[r²SCAN+U] (110)-oriented BeGa2O4 surface (space group Pnma, no. 62): surface energy γ = 1.74 J m⁻²
[r²SCAN+rVV10] (31-2)-oriented TlAgHgSe3 surface (space group Cm, no. 8): surface energy γ = 0.34 J m⁻²
[r2SCAN] (102)-oriented ordered Hf0.5Ti0.5O2 surface (space group P21212, no. 18): surface energy γ = 1.21 J m⁻²
[PBEsol] (10-10)-oriented HoAu3Al7 surface (space group R-3c, no. 167): surface energy γ = 1.50 J m⁻²
[r2SCAN] (101)-oriented tetragonal Mo5Si3 surface (space group I4/mcm, no. 140): surface energy γ = 2.44 J m⁻²
[r2SCAN] (301)-oriented PbSiO4 surface (space group I-4, no. 82) (remark: may be polar): surface energy γ = 0.88 J m⁻²
[r²SCAN+rVV10] Cs2In7Sb (space group P-4m2), (103) surface: surface energy γ = 0.54 J m⁻²
[r2SCAN] (01-12)-oriented ordered Sr0.75Ca0.25Ge2 surface (space group R32, no. 155) (remark: perhaps lowered by a distortion): surface energy γ = 0.64 J m⁻²
[r2SCAN] Fe8Co2Si (space group C2/m), (111) surface: surface energy γ = 2.67 J m⁻²
[r²SCAN+rVV10] (0001)-oriented ZnScGaO4 surface (space group R3m, no. 160): surface energy γ = 1.89 J m⁻²
[r²SCAN+rVV10] (111)-oriented ordered Sn0.5Ge0.5Se surface (space group Pm, no. 6): surface energy γ = 0.32 J m⁻²
[r2SCAN] (211)-oriented W surface: surface energy γ = 3.73 J m⁻² [experimental value: W (Im-3m): mean surface energy = 2.9 J/m² (crystal-vapor)]
[r2SCAN] Cs3GeTe3 (space group C2/c), (010) surface: surface energy γ = 0.19 J m⁻²
[r2SCAN] Sc4ZrO (space group R-3m), (01-15) surface: surface energy γ = 1.32 J m⁻²
[r2SCAN] Ta4SiB (space group P4/mcc), (110) surface: surface energy γ = 3.42 J m⁻²
[r2SCAN] (001)-oriented Mg2TiO4 surface (space group P4122, no. 91) (remark: may be polar): surface energy γ = 1.98 J m⁻²
[r2SCAN] (001)-oriented Ti8ON3 surface (space group Cmmm, no. 65): surface energy γ = 2.58 J m⁻²
[r2SCAN] (110)-oriented Zr8Al surface (space group I4/mmm, no. 139): surface energy γ = 1.70 J m⁻²
[r2SCAN] (20-21)-oriented MgRh6As4 surface (space group P-6m2, no. 187): surface energy γ = 1.22 J m⁻²
[r²SCAN+rVV10] (0001)-oriented Hf2S surface (space group P63/mmc, no. 194): surface energy γ = 1.74 J m⁻²
[r2SCAN] (10-17)-oriented Tb2PtAl6Si4 surface (space group R-3m, no. 166): surface energy γ = 0.98 J m⁻²
[r²SCAN+rVV10] (001)-oriented Cs4O surface (space group I41/amd, no. 141): surface energy γ = 0.08 J m⁻²
[r2SCAN] (100)-oriented C15 ZrFe2 surface (space group Fd-3m, no. 227): surface energy γ = 2.50 J m⁻²
[r2SCAN] (111)-oriented β-W-type Nb3In surface: surface energy γ = 2.00 J m⁻²